Simulation summary

zinc-blende indium(III) phosphide (F-43m, #216), N$_\text{P}$–O$_\text{P}$ pair, charge 0, spin 1/2, about Cs symmetry, nucleus: P with 4 In at 2.55 to 2.63 Å, 2.63 Å from the atom with the most spin, mean of 2 alike by HSE06 (remark: the isotropic part lacks core polarization) => principal ³¹P hyperfine value (smallest in size) 152 MHz, principal ³¹P hyperfine value (middle in size) 155 MHz, principal ³¹P hyperfine value (largest in size) 217 MHz
3C-gallium(III) phosphide, Hf$_\text{Ga}$, charge -1, spin 1, about C3v symmetry, nucleus: P with 3 Ga at 2.34 Å and 1 Hf at 2.49 Å, 2.49 Å from the atom with the most spin by HSE06 (remark: the isotropic part lacks core polarization) => principal ³¹P hyperfine value (smallest in size) -40.0 MHz, principal ³¹P hyperfine value (middle in size) -40.0 MHz, principal ³¹P hyperfine value (largest in size) -41.7 MHz